When amorphous SiO2/HfO2 with an oxide layer of 75% P and 25% Ta is calculated with DFT-r2SCAN (remark: a learned potential made the glass), the thickness increment Δt is 3.77 Å and the relative energy per cation (crystalline oxide = 0) is -0.506 eV.

We ran DFT-r2SCAN on an amorphous SiO2–HfO2 dielectric stack incorporating a layer of Be–Nb–O with cation fractions of 50% Be and 50% Nb (remark: a learned potential made the glass) and found that its thickness increment Δt is 2.24 Å and its relative energy per cation (crystalline oxide = 0) is 0.267 eV.

We ran DFT-r2SCAN on an amorphous SiO2–HfO2 dielectric stack incorporating a layer of La–Y–O with cation fractions of 50% La and 50% Y (remark: a learned potential made the glass) and found that its thickness increment Δt is 2.78 Å and its relative energy per cation (crystalline oxide = 0) is -0.273 eV.

When an amorphous SiO2–HfO2 dielectric stack incorporating a layer of Mo–Pa–O with cation fractions of 50% Mo and 50% Pa is calculated with DFT-r2SCAN (remark: a learned potential made the glass), the thickness increment Δt is 3.87 Å and the relative energy per cation (crystalline oxide = 0) is 0.050 eV.

We ran DFT-r2SCAN on an amorphous SiO2–HfO2 dielectric stack incorporating a layer of In–Th–O with cation fractions of 50% In and 50% Th (remark: a learned potential made the glass) and found that its thickness increment Δt is 2.78 Å and its relative energy per cation (crystalline oxide = 0) is 0.509 eV.

When amorphous SiO2/HfO2 with an oxide layer of W is calculated with DFT-r2SCAN (remark: a learned potential made the glass), the thickness increment Δt is 4.42 Å and the relative energy per cation (crystalline oxide = 0) is 0.203 eV.

When an amorphous SiO2–HfO2 dielectric stack incorporating a layer of Nb–In–O with cation fractions of 75% Nb and 25% In is calculated with DFT-r2SCAN (remark: a learned potential made the glass), the thickness increment Δt is 3.14 Å and the relative energy per cation (crystalline oxide = 0) is 0.086 eV.

When HoO_x-inserted amorphous SiO2/HfO2 is calculated with DFT-r2SCAN (remark: a learned potential made the glass), the thickness increment Δt is 2.47 Å and the relative energy per cation (crystalline oxide = 0) is -0.033 eV.

We ran DFT-r2SCAN on an amorphous SiO2–HfO2 dielectric stack incorporating a layer of Cs–Ca–O with cation fractions of 75% Cs and 25% Ca (remark: a learned potential made the glass) and found that its thickness increment Δt is 3.43 Å and its relative energy per cation (crystalline oxide = 0) is -1.37 eV.

When an amorphous SiO2–HfO2 dielectric stack incorporating a layer of Nd–Ti–O with cation fractions of 75% Nd and 25% Ti is calculated with DFT-r2SCAN (remark: a learned potential made the glass), the thickness increment Δt is 2.65 Å and the relative energy per cation (crystalline oxide = 0) is -0.303 eV.

When amorphous SiO2/HfO2 with an oxide layer of 75% Al and 25% Ba is calculated with DFT-r2SCAN (remark: a learned potential made the glass), the thickness increment Δt is 2.22 Å and the relative energy per cation (crystalline oxide = 0) is -0.260 eV.

We ran DFT-r2SCAN on an amorphous SiO2–HfO2 dielectric stack incorporating a layer of Sr–Y–O with cation fractions of 75% Sr and 25% Y (remark: a learned potential made the glass) and found that its thickness increment Δt is 2.50 Å and its relative energy per cation (crystalline oxide = 0) is -0.836 eV.

When an amorphous SiO2–HfO2 dielectric stack incorporating a layer of Sc–Al–O with cation fractions of 75% Sc and 25% Al is calculated with DFT-r2SCAN (remark: a learned potential made the glass), the thickness increment Δt is 2.08 Å and the relative energy per cation (crystalline oxide = 0) is 0.279 eV.

When an amorphous SiO2–HfO2 dielectric stack incorporating a layer of Po–Sr–O with cation fractions of 75% Po and 25% Sr is calculated with DFT-r2SCAN (remark: a learned potential made the glass), the thickness increment Δt is 3.00 Å and the relative energy per cation (crystalline oxide = 0) is -0.416 eV.

We ran DFT-r2SCAN on amorphous SiO2/HfO2 with an oxide layer of Pb (remark: a learned potential made the glass) and found that its thickness increment Δt is 3.10 Å and its relative energy per cation (crystalline oxide = 0) is -0.447 eV.

When CsO_x-inserted amorphous SiO2/HfO2 is calculated with DFT-r2SCAN (remark: a learned potential made the glass), the thickness increment Δt is 3.97 Å and the relative energy per cation (crystalline oxide = 0) is -1.59 eV.